{"compound": "elementary step SiClI* + * → SiCl* + I* on NbSi2(10-12) with Si termination", "method": "rev-vdW-DF2", "remark": "the saddle has no imaginary mode on a rigid slab; the surface itself rearranges", "length of the breaking Si-I bond in the transition state [Å]": 3.04, "Bader charge on the adsorbate in the transition state (net) [e]": -0.42, "ΔZPE‡ (forward) [eV]": 0.00}
{"compound": "hydroxylated monoclinic (-111) HfO2 with surface densities of 2.3 × 10¹⁴ cm⁻² terminal OH, 2.3 × 10¹⁴ cm⁻² bridging OH and 2.3 × 10¹⁴ cm⁻² H2O", "system": "C atom (in C2H3O2; bonded to 3 H and C) of reacted acetic acid (split into C2H3O2 (on Hf) and H (on O)), coverage 0.76 per nm²", "method": "PBEsol ΔSCF on r²SCAN+rVV10 geometries", "remark": "not checked against measurements; other products may be lower", "C 1s core-level shift (CLS) from the line of C with bonds to 3 H and to C in gas-phase AcOH [eV]": -1.33}
{"compound": "wurtzite AlN alloyed with Be and Hf at 4.17% and 4.17% of the cation sites, respectively", "system": "stress-free, one quasi-random Al44Be2Hf2N48 cell, uniform polarization reversal through the layered hexagonal structure", "method": "r²SCAN", "remark": "not checked against measurements", "barrier height for polarization switching [meV per formula unit]": 211.2, "energy difference between the reversed and initial states at fixed dopant positions [meV per formula unit]": -0.3, "half the switched polarization along c [μC/cm²]": 132.3}
{"compound": "3C-SiC (F-43m) with P on 3.7% of the C sites (1.8×10²¹ cm⁻³)", "system": "periodic array of neutral dopants, at the undoped r2SCAN lattice, no spin-orbit coupling", "method": "LAK on r²SCAN geometries", "remark": "not checked against measurements", "EF relative to the CB edge [eV]": 0.673}
{"compound": "methyl-terminated amorphous SiO2 with residual OH (2.8 Si-CH3 and 1.4 OH per nm²), a model of SiOCH", "system": "reaction Mo(cht)(CO)3 → Mo(cht)(CO)2* + CO (Mo(cht)(CO)3 = tricarbonyl(cycloheptatriene)molybdenum), 1.45 nm² cell", "method": "optB88-vdW//r²SCAN+rVV10", "remark": "not checked against measurements; one patch of a glass that a learned potential made; the slab may have a lower form", "ΔE, separated reactants → adsorbed products [eV]": 0.64, "ΔEr for non-interacting reactants going to non-interacting products [eV]": 0.86, "energy required to desorb the gaseous product [eV]": 0.22}
{"compound": "the aqueous cleavage of the Si-O bond of Si(OH)2F-OSiH3 (a cluster model of SiO2) by water (helped by H2SO4)", "system": "3 further explicit waters, etchant at 1 mol/L, its parts already together, associative path", "method": "ωB97M-V/C-PCM//B3LYP-D4", "remark": "this method missed its lab check; in ωB97M-V/SMD it lies below a neighboring minimum, so is no barrier from that side", "G(TS3, H transfer) − G(isolated reactants) at 25 °C [kJ/mol]": 63.1}
{"compound": "Ru on S's site in free-standing monolayer 2H-MoS2", "method": "HSE06", "remark": "such sites, shapes and spins missed their lab check", "total spin moment, charge state -1 [μB]": 1, "nearest-neighbor Ru–Mo distance in charge state -1 [Å]": 2.57, "net Bader charge of Ru in the -1 charge state [e]": -0.01}
{"compound": "amorphous phase of Si2N2O", "system": "reaction Si-O + H2 → Si-H + H-O of one molecule with one Si-O bond, at one 1.65 Å bond picked as typical, with the attacked Si bonded to 1 O and 3 N, and the leaving O to 2 Si at an angle of 115° to the bond, in the product", "method": "r²SCAN+rVV10", "remark": "a learned potential made the glass; other bonds change too", "net Bader charge of the silicon atom under attack [e]": 3.00, "QTAIM charge of the leaving O atom [e]": -1.54, "Bader charge on the attacking H atom of the molecule [e]": -0.66, "q_Bader(transferred H) [e]": 0.61}
{"compound": "amorphous indium-zinc oxide (2:1 In:Zn)", "system": "O atom (bonded to 1 In and 3 Zn; 2.45 Å from the defect) at an O vacancy holding two H (charge +2; as one H on metal and a hydroxyl; the missing O was bonded to 2 In and 2 Zn; nearest metals In at 2.0 Å, Zn at 2.1 Å, In at 2.7 Å, Zn at 3.3 Å and Zn at 3.4 Å)", "method": "r²SCAN", "remark": "such values missed their lab check; a learned potential made the glass", "¹⁷O quadrupole coupling C_Q (eQV_zz/h) [MHz]": -2.21, "quadrupolar asymmetry": 0.88}
{"compound": "tetragonal (P42/nmc) Hf0.5Zr0.5O2 with Al on 12.5% of the cation sites, Ti on 6.25% of the cation sites and compensating vacancies on 3.12% of the O sites", "system": "stress-free, one quasi-random Hf13Zr13Al4Ti2O62 cell", "method": "r²SCAN+rVV10", "remark": "this method missed its lab check; the tetragonal cell is distorted, and is tetragonal only on average", "mean strain-clamped static permittivity, electronic plus ionic": 32.5, "minimum principal static dielectric constant (clamped, constant strain)": 19.4, "intermediate principal low-frequency dielectric constant at constant strain, ionic plus electronic": 37.5, "ε_max^S (static, largest principal value)": 40.6}
{"compound": "free pair of neutral germanium and barium atoms", "system": "lowest electronic state found, spin-unrestricted", "method": "scalar-relativistic r²SCAN", "Nα − Nβ at R = 1.4 Å": 0.00, "Nα − Nβ at R = 1.5 Å": 0.00, "Nα − Nβ at R = 1.6 Å": 0.00, "Nα − Nβ at R = 1.8 Å": 0.00, "Nα − Nβ at R = 2 Å": 0.00, "Nα − Nβ at R = 2.2 Å": 0.00}
{"compound": "Si-I", "system": "chlorine–antimony complex (Cl(i)–Sb(Si)), net spin 1 μB at charge +1 and 0 μB at charge 0, in a metastable form at charge 0", "method": "r²SCAN", "remark": "one charge is never the lowest (negative U); the pair isn't bound at some charges; such values missed their lab check", "E_rel (q = +1, from the q = 0 geometry) [eV]": 0.27}
{"compound": "gaseous disilazane", "method": "CCSD(T)//ωB97X-D3(BJ)", "IE_v [eV]": 9.88, "IE_ad [eV]": 9.33}
{"compound": "the gas-phase reaction Si(SiH3)(NMe2)3 → Si(SiH3)(NMe2)2 + NMe2", "method": "PBE0-D3(BJ)", "R(Si-N_LG) in the reactant, LG = leaving group [Å]": 1.725, "cumulative Wiberg-Mayer bond order of the leaving ligand to the remaining fragment": 0.81, "relaxed stretching force constant of the bond being broken [N/m]": 393, "bond snapping energy (electronic, unrelaxed fragments) [kJ/mol]": 390}
{"compound": "hydroxylated wurtzite ZnO(0001) surface with 5.6 OH per nm² in bridge sites", "system": "surface Zn atom (bonded to 4 O; 1.2 Å below the adsorbate-free surface's top heavy atom; one of 3 alike) beside reacted SiCl4 (split into Cl3Si (on O) and Cl (on Zn)), coverage 0.92 per nm²", "method": "PBEsol ΔSCF on r²SCAN+rVV10 geometries", "remark": "its lab check passed, but had no case like this; the slab has an unscreened polarization field; the slab's own field lowers the top's lines by roughly 0.2 eV against the substrate's; other products may be lower", "Zn 2p3/2 core-level shift with respect to the substrate line [eV]": 0.46}
{"compound": "OH-terminated m-ZrO2(-111) (4.5 bridging OH nm⁻²)", "system": "S atom (in CH3O3S; bonded to 3 O and C) of reacted MeSO3H (split into CH3O3S (on Zr) and H (on O)), coverage 0.75 per nm²", "method": "HSE06 ΔSCF on r²SCAN+rVV10 geometries", "remark": "not checked against measurements; other products may be lower", "ΔBE(S 2p3/2) vs. S bonded to 3 O and C in CH3SO3H(g) [eV]": -1.28}
{"compound": "dissociation of adsorbed CH3C(CH)CHC(CH3)CH2O into adsorbed CH3C(C)CHC(CH3)CH2O and H on Ru(0001)", "method": "rev-vdW-DF2", "remark": "not checked against measurements", "reaction energy with each species adsorbed separately [eV]": -0.39}
{"compound": "amorphous Si3N4, surface groups: 4.3 NH2/nm² + 4.3 NH/nm²", "system": "tetrakis(dimethylamido)hafnium adsorbed on a full inhibitor layer of HCOOH (bound by HCOOH + NH2* → CHO2* + NH3; 4.3 per nm²), 1.16 nm² cell", "method": "optB88-vdW//r²SCAN+rVV10", "remark": "not checked against measurements; one patch of a glass that a learned potential made; the slab has a lower form", "E_ads of the molecule (negative = bound) [eV]": -1.23}
{"compound": "amorphous oxide with a metal composition of In:Ga:Zn = 4:2:3", "system": "In atom (neighbours O at 2.06, 2.10, 2.11, 2.17 and 2.22 Å; nearest metal In at 3.24 Å; 4.01 Å from the defect) at an O vacancy (charge +1; the missing O was bonded to 2 In and 1 Ga; nearest metals Ga at 1.7 Å, In at 2.0 Å, In at 2.1 Å, In at 3.1 Å and Ga at 3.2 Å)", "method": "HSE06 on r²SCAN geometries", "remark": "not checked against measurements; a learned potential made the glass; this method's Ga and In couplings were 30 to 70% too small in two measured radicals; the isotropic part lacks core polarization; this form is never the stable one in HSE06", "¹¹⁵In hyperfine tensor average (Axx + Ayy + Azz)/3 [MHz]": 169, "principal hyperfine parameter Aii of ¹¹⁵In (smallest in magnitude) [MHz]": 164, "¹¹⁵In A-tensor principal value (middle by absolute value) [MHz]": 164, "¹¹⁵In hyperfine interaction along the principal axis of strongest coupling [MHz]": 180}
{"compound": "NiSi", "space_group": "Pnma, No. 62", "system": "bound F–vacancy pair, with the vacancy on the Ni site,, F next to 2 Si", "method": "r²SCAN", "F Bader charge [e]": -0.99, "F Bader volume [Å3]": 9.6}
{"compound": "free pair of neutral zirconium and ruthenium atoms", "system": "lowest electronic state found, spin-unrestricted", "method": "scalar-relativistic MP2", "remark": "unlike r2SCAN's", "Nα − Nβ at R = 0.5 Å": 0.00, "Nα − Nβ at R = 0.7 Å": 0.00}
{"compound": "interstitial H in amorphous Ga-Zn oxide (Ga:Zn = 2:1)", "system": "168-atom sample no. 6", "method": "HISS + transition-state theory with r²SCAN prefactors", "remark": "a learned potential made the glass; the activation energy is too high, to judge by measurements", "activation energy Ea for diffusion of the defect with charge +1 between 100 and 400 °C [eV]": 1.30, "log10 of the diffusion prefactor in cm²/s (charge +1, 100 to 400 °C)": -1.3}
{"compound": "elementary step AlH(CH3)Cl* + * → AlH(CH3)* + Cl* on RuAl(100) with Al termination", "method": "optB88-vdW//rev-vdW-DF2", "remark": "the same calculation in rev-vdW-DF2 missed its lab check", "ETS − EIS, with the adsorbed reactant as initial state [eV]": 0.59, "saddle-point energy with respect to the gaseous reactant [eV]": -1.70}
{"compound": "bixbyite In2O3", "space_group": "Ia-3, No. 206", "system": "indium-site gallium (Ga(In)), on the In site with 6 O neighbours at a mean 2.18 Å, net spin 1 μB at charge +1 and 0 μB at charge 0", "method": "HISS", "remark": "the host also self-traps holes; such values missed their lab check", "vertical valence-band-to-defect transition energy, initial charge +1 [eV]": 2.21}